crystal  case  theory  remark  shortest C(adsorbate)-W(surface) bond length [Å]
PhSH adsorbed on bare W(110)  coverage 0.88 × 10¹⁴ cm⁻², molecular state  vdW-DF2  at best metastable, as a reacted form is lower in r2SCAN+rVV10  2.35